Simulation summary

1. bixbyite In2O3 (Ia-3), N on O's site, charge +3, spin 1, about C1 symmetry, nucleus: In with 5 O at 2.06 to 2.37 Å and 1 N at 2.32 Å, 2.32 Å from the atom with the most spin: DFT-HSE06 (remark: the isotropic part lacks core polarization) isotropic part of the ¹¹⁵In hyperfine interaction -35.6 MHz, ¹¹⁵In dipolar hyperfine coupling T (A∥ = A_iso + 2T) 5.53 MHz